DFT results

Formula, Symmetry, Functional, Result, expt.
TiO2, Pn-3m, r²SCAN+rVV10, modulus of rigidity 39 GPa; Young's modulus 110 GPa, "TiO2 (rutile, P42/mnm): shear modulus 108.1 GPa (isotropic polycrystalline average), Young's modulus 283 GPa (ceramic)"
quartz (SiO2), "P3121, no. 152", r2SCAN meta-GGA, bulk modulus K 38 GPa, "bulk modulus 37.7 GPa (α-quartz, 293 K, adiabatic, Hill average from single-crystal elastic constants, resonance)"